Crystal & Space group & Case & Theory & Remark & Result \\
\hline
beta-Si3N4 & P63/m & vanadium (V, which isn't a vacancy) on Si's site, charge -1, spin 1, about Cs symmetry & PBEsol on HSE06 geometries & - & total net spin on nitrogen atoms 0.19 electrons; total net spin on silicon atoms 0.10 electrons; total net spin on vanadium atoms 1.71 electrons \\
In-Zn-O in the amorphous phase (In:Zn at. ratio 1:5) & - & O vacancy holding one H (charge 0; as H on metal; the missing O was bonded to 2 In and 1 Zn; nearest metals Zn at 2.0 Å, In at 2.1 Å, In at 2.6 Å, Zn at 2.8 Å and Zn at 3.0 Å) & hybrid DFT (HSE06) & not checked against measurements; a learned potential made the glass; it may ionize in a larger cell & energy measured from the midpoint of the two neighbouring charge states' energies (never thermodynamically stable if positive) 1.47 eV \\
inward diffusion of H at the Mo(110) surface & - & the most weakly bound atom of an adsorbed layer of 10.7 H atoms/nm² (6 per cell), with the others left on the surface, from its most stable site on the surface to that up to 2.15 Å deep, no tunneling & rev-vdW-DF2 + harmonic transition-state theory & not checked against measurements; rough, as the saddle is mainly a motion of other atoms; the saddle leads to a state with another adatom moved & lg(k/s⁻¹) at 200 °C 1.0; lg(k/s⁻¹) at 300 °C 3.1; lg(k/s⁻¹) at 400 °C 4.6 \\
clean Ru(0001) & - & band of the umbrella of CH3 bonded to C (one mode per cell) at the reacting site before the step Et* + H* → C2H6 (earlier: C2H6 dissociates at a bond to H), 1.0 nm² cell & r2SCAN+rVV10 & not checked against measurements & IR intensity per cell with the field normal to the surface 0.5 km/mol \\
otherwise clean InAs(110) & - & reaction SH* → S* + H* (decomposition of an adsorbed fragment; the group's H moves to a surface As atom that is three or more bonds from its site, and its S atom bonds to a surface In atom that is two bonds from its site) at two bonded surface atoms (In-SH and As-H), 1.57 nm² cell & transition-state theory on rev-vdW-DF2//r2SCAN+rVV10 & r2SCAN+rVV10 missed its lab check on barriers & common logarithm of the reaction rate constant over the barrier (s⁻¹) at T = 400 °C 5.4; common logarithm of the reaction rate constant over the barrier (s⁻¹) at T = 550 °C 6.5; common logarithm of the reaction rate constant over the barrier (s⁻¹) at T = 700 °C 7.2 \\
CH$_3$CH$_2$CH adsorbed on θ-CuAl$_2$(101) (Al/Cu-terminated) & - & - & rev-vdW-DF2 & this method missed its lab check & formation energy ΔE$_f$ with respect to gaseous CH$_4$ and H$_2$ 2.29 eV \\
In-Ga-Zn oxide (amorphous, 1:1:2 metal atomic ratio) & - & O atom (bonded to 2 In and 2 Zn; 3.19 Å from the defect) at an O vacancy with one H 4.3 Å away (charge -1; as H on metal; the missing O was bonded to 2 In and 2 Zn; the metals nearest to the vacant site are In at 1.7 Å, Zn at 1.9 Å, Zn at 2.0 Å, Zn at 2.6 Å and Zn at 3.3 Å) & LAK on r2SCAN geometries & such values missed their lab check; a learned potential made the glass; it may ionize in a larger cell; metals trap two of the electrons, and in HSE06 such forms are almost never as stable as charge +1; includes a lasting rearrangement of the glass & oxygen-17 quadrupolar coupling C_Q -1.92 MHz \\
alpha-Al2O3 & R-3c & La on Al's site, in its lowest form at each charge & hybrid DFT (HSE06) & the supercell may bias an open shell's anisotropy; not checked against measurements & (+1/0) charge transition level above the VBM at -1.5% hydrostatic volume change 0.766 eV; (+1/0) charge transition level above the VBM at +1.5% hydrostatic volume change 0.793 eV; thermodynamic transition level ε(+1/0) relative to the valence band maximum under -2% biaxial strain in the (001) plane 0.817 eV; thermodynamic transition level ε(+1/0) relative to the valence band maximum under +2% biaxial strain in the (001) plane 0.549 eV; Fermi level above E$_V$ at which the stable charge state changes between +1 and 0, for the lowest-energy defect orientation at -1% strain under uniaxial stress along [100] 0.807 eV; Fermi level above E$_V$ at which the stable charge state changes between +1 and 0, for the lowest-energy defect orientation at +1% strain under uniaxial stress along [100] 0.767 eV \\
non-crystalline InGaZnO$_4$ & - & reaction Zn-O + CH3OH → Zn-OCH3 + H-O of one molecule with one Zn-O bond, at one 2.01 Å bond picked as typical, with the attacked Zn bonded to 4 O, and the leaving O to 2 Zn and 2 In at angles of 107°, 118° and 127° to the bond & r2SCAN+rVV10 & a learned potential made the glass; other bonds change too; the molecule falls apart with no barrier; includes a lasting rearrangement of the glass & ΔZPE of reaction (vs. free molecule + bare glass) 0.12 eV \\
(101) surface of α-cristobalite SiO$_2$ with 4.9 Q³ silanols/nm² & - & band of the bend of OH bonded to Si (mixed with the Si-O stretch of OH bonded to Si; motion of the slab's own bonds; 2 modes per cell) at the reacting site after the step O-HfI3* + H → O-HfI2* + HI (earlier: HfI4 binds at O-H and loses I as HI), 1.6 nm² cell & DFT-PBEsol & not checked against measurements; the product may have lower forms & IR intensity per cell with the field normal to the surface 46 km/mol \\
In-Ga-O in the amorphous phase (In:Ga at. ratio 1:2) & - & O atom (bonded to 1 In and 2 Ga; 3.52 Å from the defect) at interstitial H (charge -1; as H on metal; nearest metals Ga at 1.5 Å, Ga at 2.5 Å, Ga at 3.0 Å, Ga at 3.1 Å and Ga at 3.3 Å) & DFT (r2SCAN) & such values missed their lab check; a learned potential made the glass; usually not the lowest form at this charge & oxygen-17 quadrupolar coupling C_Q 6.38 MHz; EFG tensor asymmetry 0.27 \\
P-4m2 InAlP$_2$ with 6.8×10²⁰ Zn atoms/cm³ occupying 6.25% of the Al positions & - & ordered alloy, periodic array of neutral dopants, at the undoped r2SCAN lattice, no spin-orbit coupling & TASK on r2SCAN geometries & not checked against measurements & hole Fermi energy (E$_v$ − E$_F$) with the acceptors replaced by host atoms and their holes compensated by jellium 0.218 eV \\
amorphous In-Zn oxide (In:Zn = 2:1) & - & Zn atom (bonded to 4 O at 1.91 to 2.18 Å), defect-free, quenched sample 5 & LAK on r2SCAN geometries & such values missed their lab check; a learned potential made the glass & electric quadrupole interaction constant C_Q(⁶⁷Zn) 28.5 MHz \\
Si(100)-(2×1), with one H on each dimer atom & - & etch step (*Si)SiF3 + HF(g) + NH3(g) → *SiH + NH3(g) + SiF4(g) (HF breaking the last Si-Si back bond, with NH3 as the proton's relay; once the site has reacted with 2 HF), 1.18 nm² cell & RPBE//r2SCAN+rVV10 & r2SCAN+rVV10 missed its lab check on barriers; a higher saddle may lie on the way & E(TS) − E(adsorbed state) 0.90 eV \\
aluminum nitride & - & antimony substituting for nitrogen, charge +1, spin 1/2, about C3v symmetry, nucleus: Al with 3 N at 1.86 to 1.87 Å and 1 Sb at 2.39 Å, 2.39 Å from the atom with the most spin, mean of 3 alike & PBEsol on HSE06 geometries & - & e²qQ/h of ²⁷Al 6.52 MHz; atomic spin population (Voronoi partitioning) 0.019 electrons \\
In-Ga-Zn oxide (amorphous, 5:1:3 metal atomic ratio) & - & Zn atom (neighbours O at 1.94, 1.95 and 1.97 Å; H at 1.66 Å; nearest metal Zn at 2.77 Å; 1.66 Å from the defect) at an O vacancy holding two H (charge 0; as two H on metals; the missing O was bonded to 2 In and 2 Zn; nearest metals In at 2.1 Å, Zn at 2.3 Å, In at 2.4 Å, Zn at 2.6 Å and Zn at 3.7 Å) & HSE06 ΔSCF on r2SCAN geometries & not checked against measurements; a learned potential made the glass & XPS chemical shift ΔE$_b$ of the Zn 2p level relative to its mean in the defect-free film 0.28 eV \\
PtAl2 & Fm-3m & free-standing 1.67 nm thick (100) film, 11 atomic layers, both faces Al-terminated, 300 K, current along [011] & RPBE on rescaled r2SCAN geometries & not checked against measurements & G$_{ball}$/W 16.0 G₀/nm; area-normalized ballistic conductance 0.734 ×10¹⁵ S/m²; ballistic conductance per area normalized to the bulk value 0.849; CRTA conductivity divided by the bulk value at identical τ 0.786 \\
an extra Co atom in borophosphosilicate glass with three B and two P to 14 Si & - & Fermi level at mid-gap & HSE06 on r2SCAN geometries & not checked against measurements; the glass is a bond-switching model & charge state with the lowest formation energy 1 e \\
clean Al(111) & - & band of the antisymmetric C-H stretch of CH2 bonded to C and Ru (2 modes per cell) at the reacting site after the step Ru(dmbd)(CO)3 → Ru(dmbd)(CO)2* + CO* (dmbd = 2,3-dimethylbutadiene), 1.1 nm² cell & rev-vdW-DF2 & not checked against measurements; the product may have lower forms & IR intensity per cell with the field normal to the surface 2.4 km/mol \\
gaseous Al2I6 & - & from the crystal with space group P21/c, 2 formula units per primitive cell & rev-vdW-DF2 & - & lowest harmonic frequency ω$_{min}$ 9 cm-1 \\
interfacial Mg in the Rh(111)/Ta-TaN(0001) coincidence interface (Ta-terminated TaN, WC structure type) & - & substituting on the most compressed Rh site, one solute atom per 1.00 nm², matched at 16:13 surface cells, rotated by 13.9°, TaN strained by 1.5% and 1.5% & DFT (r2SCAN) & not checked against measurements; an idealized interface, with no sites tried inside the TaN & E$_{seg}$ vs. substitutional solute in bulk Rh (E$_{seg}$ < 0: segregation favored) 0.00 eV \\
one Nb atom on a free-standing 1H-WSe$_2$ monolayer with an Se tetravacancy, two adjacent sites vacant in both the top and bottom faces & - & - & RPBE on r2SCAN+rVV10 geometries & not checked against measurements; leaving the opening costs more & ΔE‡ for passage through the sheet, relative to the landing site 1.41 eV \\
near-interface V_As–H defect at Al$_2$O$_3$ on the cation-terminated In$_{0.5}$Ga$_{0.5}$As(001) surface & - & 2.0 Å into the In0.5Ga0.5As from interface 1, the upper cation-terminated (001) face of In0.5Ga0.5As against Al2O3 & HISS & one site in one model; includes a wider rearrangement of the stack; not checked against measurements & E$_{pass}$ (vs. H$_2$ molecules, E$_F$ at In$_{0.5}$Ga$_{0.5}$As midgap, exothermic if negative) 0.15 eV \\
SiH(GeH$_3$)(OH)–GeH$_3$ + H2O (aqueous Si–Ge cleavage assisted by NH$_3$, SiGe cluster model) & - & 3 further explicit waters, etchant at 1 mol/L, associative path & PBE0-D3(BJ)/SMD//B3LYP-D4 & this method missed its lab check & ΔG of the reactant complex vs. separated reactants (25 °C) 7.5 kJ/mol; free energy of TS1 (Si–O formation with H transfer) relative to the isolated reactants at 25 °C 45.3 kJ/mol; G$_{rel}$ of the 1st intermediate (adduct, T = 25 °C, referenced to separated reactants) 38.5 kJ/mol; free energy of intermediate 2, with the bond cleaved and a new group on the centre, relative to the isolated reactants at 25 °C 12.5 kJ/mol; ΔG(separated reactants → H-transfer TS3) at 25 °C 23.6 kJ/mol; ΔG$_{PC}$ relative to isolated reactants (T = 25 °C) -53.9 kJ/mol \\
InP & F-43m & ordered alloy with B on 1 of 8 In sites, neutral In7BP8 cell of symmetry F-43m, in shear on (111) along [11-2], other stresses relaxed & DFT-PBEsol & - & shear component of the Cauchy stress at an imposed shear strain of 1.4% 0.38 GPa; shear component of the Cauchy stress at an imposed shear strain of 3.5% 0.90 GPa; shear component of the Cauchy stress at an imposed shear strain of 7% 1.66 GPa; shear component of the Cauchy stress at an imposed shear strain of 10.5% 2.30 GPa; shear component of the Cauchy stress at an imposed shear strain of 14% 2.79 GPa; shear component of the Cauchy stress at an imposed shear strain of 17.5% 3.17 GPa \\
shorted Hf$_{0.5}$Zr$_{0.5}$O$_2$-based FeCAP (Pca21 phase, (111) orientation) with Pt(111) electrodes & - & 6 cation planes thick, ordered alloy, fcc Pt strained to fit the film, abrupt single-domain model, polarization counted from cubic fluorite, with 1/2 O removed for each outermost cation at its top interface & TASK on r2SCAN+rVV10 geometries & not checked against measurements; an electrode reconstructed & Φ$_{Bn}$(P↑) − Φ$_{Bn}$(P↓), averaged over both interfaces 0.07 eV \\
(OH + H)/Si$_{0.5}$Ge$_{0.5}$(100) (Si–OH and Ge–H on each dimer, alternate sides of the row) & - & surface Si atom (bonded to O and 2 Ge, and to F of the adsorbate; 0.7 Å below the adsorbate-free surface's top heavy atom) beside reacted SF6 (split into F4S (with no bond to the surface) and 2 × F (on Si)), coverage 0.82 per nm² & r2SCAN on r2SCAN+rVV10 geometries & one random arrangement of the alloy; other products may be lower & ground-state partial charge on Si from Bader analysis 1.78 e; final-state Bader charge of Si, including the core-hole charge 1.39 e \\
SiHCl$_3$(ad) → SiHCl$_2$(ad) + Cl(ad) on Ni/Si-terminated NiSi(111) precovered with 7.8 × 10¹⁴ Ni atoms/cm² & - & 1.16 nm² cell & rev-vdW-DF2 & this method missed its lab check on clean surfaces' barriers; an adsorbed state may be short-lived; only an estimate, as no saddle converged & reverse activation energy relative to the separately adsorbed products 1.26 eV \\
Ta(CH$_3$)$_2$(NH)Cl on N-terminated ε-TaN(10-11) & - & - & rev-vdW-DF2 & some starts fell apart, so it may be short-lived & d(C–H) in the adsorbate 1.14 Å; d(Ta–Cl) in the adsorbate 2.38 Å; d(Ta–N) in the adsorbate 2.08 Å \\
gallium(III) nitride & - & fluorine–scandium defect pair (F$_{N}$–Sc$_{Ga}$), charge +2 & DFT (r2SCAN) & - & 2-atom average of the N net atomic charge (Bader) at 4.0 Å from the defect center -1.60 e \\
gas-phase dissociative electron attachment e⁻ + La(iPr-fmd)3 → La(iPr-fmd)2⁻ + iPr-fmd & - & iPr-fmd: N,N'-diisopropylformamidinato & B2GP-PLYP-D3(BJ)//ωB97X-D3(BJ) & not checked against measurements & 0 K thermochemical threshold energy 5.08 eV \\
TiSi2 & Cmcm & Pt on Ti's site, rich limits set by the pure elements or spontaneous vacancies, ignoring other compounds & DFT (r2SCAN) & not checked against measurements & Pt impurity formation energy in the Ti-rich limit, referenced to bulk Pt 2.49 eV; Pt impurity formation energy in the Si-rich limit, referenced to bulk Pt 1.08 eV \\